Calculated properties

Within HSE06 ΔSCF on r2SCAN+rVV10 geometries, an S atom (in C2H5S; bonded to C, and to C of the surface; accepting an H bond from O) of reacted EtSH (split into C3H8S (with CH3 from the slab, with no bond to the surface) and H (on O)) on (101) face of alpha-cristobalite (SiO2) bearing 4.9 OCH3 groups per square nanometer (adsorbed at a surface density of 0.61 × 10¹⁴ per cm²) (remark: its lab check passed, but had no case like this; other products may be lower) is found to have a S 2p3/2 core-level binding energy (CLBE, from the surface's pre-adsorption vacuum level, aligned to one measured peak) of 168.13 eV.

Within r2SCAN-D4/SMD//B3LYP-D4, the oxidation of the Si–Ge bond in Si(OH)3-GeH3 (a cluster model of SiGe) by aqueous H2O2 in the presence of NH3 (3 additional explicit water molecules, 1 M preassociated etchant, stepwise oxidation) (remark: this method missed its lab check; ωB97M-V's barriers for Ge and SiGe are far above those from measured etch rates) is found to have a Gibbs free energy barrier at 25 °C (largest rise from the reactants or any preceding minimum) of 42.8 kJ mol⁻¹ and a log10 of the per-bond transition state theory rate in s⁻¹ at 25 °C with 1 M preformed etchant complex of 5.3.

gaseous Cr(CO)5(SMe2) (name: pentacarbonyl(dimethyl sulfide)chromium) was studied in binary-encounter-Bethe (BEB) theory on Hartree-Fock orbitals with an ωB97M-V threshold (remark: not checked against measurements; its ionization threshold is unsure), where its total EI cross section (8 eV) equals 0.172 Å², its total EI cross section (10 eV) equals 0.811 Å², its total EI cross section (12 eV) equals 1.58 Å², its total EI cross section (15 eV) equals 2.88 Å², its total EI cross section (20 eV) equals 6.67 Å² and its total EI cross section (30 eV) equals 14.6 Å².

A W interstitial defect in normal spinel Al2MgO4 (Δμi = 0 for all elements, relative to the elemental phases) was studied in r2SCAN with HSE06 band edges (remark: a lower state may be missing; an unsure finite-size correction; not checked against measurements), where its formation energy for EF in the middle of the band gap equals 7.79 eV and its lowest-formation-energy charge state at midgap equals 3 e.

Within r2SCAN+rVV10, the etch step Cl(g) → Cl (on its neighbour Si), with the surface's Si-Si parted (the first reaction of Cl• near the Si-Si back bond of (*Si)2(*SiH)SiCl) on Si(100)-(2×1) passivated with one H per dimer atom (two per dimer) (1.18 nm² surface cell) (remark: the path was followed in a higher electronic state) is found to have a d(Si–Cl) of the new bond in the product of 2.15 Å.

H-passivated Ge(111), one H per top Ge, with 7.2 nm⁻² O added by adsorption (1.25 nm² surface cell) was studied in HSE06//r2SCAN+rVV10 (remark: r2SCAN+rVV10 missed its lab check on level shifts), where its highest occupied energy level in the top half of the slab with respect to vacuum equals -5.17 eV and its CBM of the slab's upper half vs. vacuum equals -4.17 eV.

Within r2SCAN + harmonic transition-state theory, Ar migration by the interstitial mechanism in Al (Fm-3m) (at rest Ar takes a site of Al and pushes that atom out, under 1 bar of Ar, as if the solution stayed dilute and no compound formed) (remark: not checked against measurements; the small cell strains the interstitial, raising its energy; the small cell strains the saddle, raising its energy; reaching this path from the most stable site may cost more) is found to have a base-10 logarithm of the permeability in atoms per meter per second at 100 °C of -106.9, a base-10 logarithm of the permeability in atoms per meter per second at 400 °C of -52.0 and a base-10 logarithm of the permeability in atoms per meter per second at 800 °C of -26.5.

aqueous-phase [Pt(C2H3O2)2(H2O)2] (square planar, singlet, ligand bound by 2 carboxyl O; ligand, in any protonation state: acetate) was studied in ωB97M-V/SMD//B3LYP-D4 with no outer waters, where its Wiberg index of the platinum–carboxyl oxygen bond equals 0.42 and its platinum–water Wiberg bond order (WBO) equals 0.36.

A Zn atom (bonded to 5 O; 3.68 Å from the defect) at interstitial H (charge -1; as H on metal; nearest metals Zn at 1.6 Å, Ga at 2.2 Å, Ga at 2.6 Å, Ga at 3.0 Å and Zn at 3.1 Å) in amorphous In-Ga-Zn oxide (In:Ga:Zn = 1:1:4) was studied in HSE06 on r2SCAN geometries (remark: such values missed their lab check; a learned potential made the glass; usually not the lowest form at this charge; includes a lasting rearrangement of the glass), where its C_Q(⁶⁷Zn) equals 22.3 MHz.

An O atom (bonded to 4 In; 2.59 Å from the defect) at an O vacancy holding one H (charge +1; as H on metal; the missing O was bonded to 3 In and 1 Ga; nearest metals In at 2.3 Å, In at 2.4 Å, Ga at 2.4 Å, In at 2.5 Å and Ga at 2.8 Å) in amorphous oxide with a metal composition of In:Ga:Zn = 2:3:1 was studied in HSE06 on r2SCAN geometries (remark: such values missed their lab check; a learned potential made the glass; the sign means little, as η is near 1), where its NQCC C_Q for ¹⁷O equals -2.70 MHz.

Within r2SCAN with semicore states, an O atom (bonded to 2 In and 1 Ga at 1.86 to 2.16 Å) in amorphous In-Ga oxide (In:Ga = 3:1) (defect-free, quenched sample 7) (remark: such values missed their lab check; a learned potential made the glass) is found to have a NQCC C_Q for ¹⁷O of 4.54 MHz.

Within ωB97X-D3(BJ) (ωB97X-V for some structures), the product complex of the gas-phase ligand exchange NiH(tmeda)Cl + AlH3 → NiH2(tmeda) + AlH2Cl (triplet; tmeda: tetramethylethylenediamine) (remark: a ground state's spin is unsure) is found to have an entropy relative to the separated reactants at 298 K and 1 bar of -156.7 J/(mol K).

A Cu substitutional on B in BN (F-43m, No. 216) (charge -1, spin 1/2, about Cs symmetry, nucleus: B with 4 N at 1.51 to 1.59 Å, 2.58 Å from the atom with the most spin, mean of 2 alike, the higher in isotropic coupling's size of 2 such) was studied in HSE06, where its nuclear quadrupole coupling constant of ¹¹B equals -0.56 MHz, its quadrupole asymmetry parameter equals 0.36, its net unpaired spin inside the atomic Voronoi polyhedron equals 0.001 electrons, its s-projected spin magnetization within the atom's PAW sphere equals -0.001 electrons and its p-orbital spin population in the atom's PAW sphere equals -0.002 electrons.

Within r2SCAN+rVV10, the band of the symmetric N-H stretch of NH2 bonded to two Mo (2 modes per cell) at the reacting site after the step N2H4 → NH2* + NH2* (N2H4 dissociates at its N-N bond) on pristine Mo(110) (cell area 1.1 nm²) (remark: not checked against measurements; the product may have lower forms) is found to have an IIR per cell (E ⊥ surface) of 0.8 km/mol.

Within r2SCAN, an H atom (neighbours Ga at 1.55 Å (which has 3 O); nearest O at 2.43 and 2.52 Å) at an O vacancy holding one H (charge -1; as H on metal; the missing O was bonded to 2 In and 1 Ga; nearest metals In at 1.9 Å, In at 1.9 Å, Ga at 1.9 Å, In at 3.3 Å and Ga at 3.5 Å) in amorphous InGaO_x (In/Ga = 1/2) (remark: such values missed their lab check, which had only other elements; a learned potential made the glass; metals trap two of the electrons, and in HSE06 such forms are almost never as stable as charge +1) is found to have a NQCC C_Q for ²H of 0.077 MHz and a η (EFG) of 0.04.

Within RPBE//r2SCAN+rVV10, the reaction Fe(hfac)2* + F* + Hhfac(g) → Fe(hfac)3* + HF(g) at a top Fe atom (originally bonded to 5 F) on five-coordinate site of FeF3(01-12) (1.33 nm² surface cell) (remark: not checked against measurements; a state may be metastable; crowded by its periodic images) is found to have a ligand uptake energy (negative = exothermic) of 0.78 eV.